Formula & System & Theory & Remark & Result \\
\hline
amorphous HfO$_2$ slab terminated by 6.7 F per nm² & reaction HfCl4 → HfCl3* + Cl* at a full inhibitor layer of aniline (bound by aniline → aniline*; 3.3 per nm²), less one molecule per cell,, A = 1.19 nm² per cell & HSE06-D3(BJ)//r2SCAN+rVV10 & not checked against measurements; a lower path may exist; one patch of a glass that a learned potential made; the slab has a lower form; the top may be a constrained point on the way into the layer; the top of the way in, as none of the reaction's own was located & E$_{TS}$ relative to the separated reactants -1.06 eV; TS energy on the inhibited surface relative to that on the uninhibited surface, each at its best site 0.43 eV \\
Ru(0001) (clean surface) & reaction Ru(EtCp)2 → C14H17Ru* + H* (by C-H scission; Ru(EtCp)2 = bis(ethylcyclopentadienyl)ruthenium) at a full inhibitor layer of pinacolborane (bound by HBpin → BC6H12O2* + ½ H2; 2.5 per nm²), less one molecule per cell,, A = 1.57 nm² per cell & optB88-vdW//r2SCAN+rVV10 & not checked against measurements; an unconfirmed saddle & E$_{TS}$ relative to the separated reactants -0.25 eV; activation energy from the adsorbed state 0.28 eV; TS energy on the inhibited surface relative to that on the uninhibited surface, each at its best site 1.42 eV \\
W(110) (clean surface) & reaction HfCp(NMe2)3 → C11H22HfN3* + H* (by C-H scission; HfCp(NMe2)3 = (cyclopentadienyl)tris(dimethylamido)hafnium) at a full inhibitor layer of 1-octanethiol (bound by OctSH → C8H17S* + ½ H2; 6.1 per nm²), less one molecule per cell,, A = 1.48 nm² per cell & optB88-vdW//r2SCAN+rVV10 & not checked against measurements; from a constrained structure, not a true saddle & E$_{TS}$ relative to the separated reactants 4.35 eV; activation energy from the adsorbed state 5.16 eV; TS energy on the inhibited surface relative to that on the uninhibited surface, each at its best site 6.87 eV \\
clean TiN(100) & reaction [C3H4F3S]* + Ru(EtCp)2 → EtCp* + [C3H4F3S]Ru(EtCp) (Ru(EtCp)2 = bis(ethylcyclopentadienyl)ruthenium) at a full inhibitor layer of CF3C2H4SH (bound by CF3C2H4SH → C3H4SF3* + ½ H2; 5.6 per nm²), less one molecule per cell,, A = 1.78 nm² per cell & r2SCAN+rVV10 & not checked against measurements; from a constrained structure, not a true saddle & E$_{TS}$ relative to the separated reactants 5.31 eV; activation energy from the adsorbed state 6.02 eV \\
Cu(111) (clean surface) & reaction SiH3(NSi2H6) → SiH2(NSi2H6)* + H* at a full inhibitor layer of aniline (bound by aniline → C6H6N* + ½ H2; 5.4 per nm²), less one molecule per cell,, A = 1.48 nm² per cell & rev-vdW-DF2//r2SCAN+rVV10 & not checked against measurements; an unconfirmed saddle; the top may be a constrained point on the way into the layer & E$_{TS}$ relative to the separated reactants 0.46 eV; activation energy from the adsorbed state 0.79 eV; TS energy on the inhibited surface relative to that on the uninhibited surface, each at its best site 0.99 eV \\
dried a-SiO$_2$ with strained, exposed Si sites and 1.4 free OH/nm² & reaction O-H* + Hf(NMe2)4 → O-Hf(NMe2)3* + HNMe2 (Hf(NMe2)4 = tetrakis(dimethylamido)hafnium) at a full inhibitor layer of aniline (bound by aniline → C6H6N* + H*; 1.4 per nm²), A = 1.45 nm² per cell & optB88-vdW//r2SCAN+rVV10 & not checked against measurements; from a constrained structure, not a true saddle; one patch of a glass that a learned potential made; the slab has a lower form & E$_{TS}$ relative to the separated reactants -1.36 eV; activation energy from the adsorbed state 0.73 eV \\